Ba2ZrS4 (I4/mmm), +1% biaxial strain in the (001) plane | DFT-LDA | lowest optical phonon at the zone centre (negative if imaginary) -40.30 cm⁻¹
ordered Ta0.5Nb0.5N (#12), under +4.5% shear between [001] and [010] | PET-OMat-S (machine-learned potential) | energy relative to the unstrained cell 9.436 meV/atom | shear stress 6.071 GPa
cadmium mercury zinc sulfide Cd2HgZnS4 (#8) | DFT (PBEsol) | lattice constant a 25.76 Å | lattice constant b 3.814 Å | lattice constant c 7.127 Å | density 5.872 g/cm³ | mean distance to the nearest neighbour 2.419 Å | β of the conventional cell 90.21 °
Chevrel-type LuMo6S8 | LAK (remark: doubtful: it includes the strain energy of another functional's geometry) | formation energy -0.98 eV/atom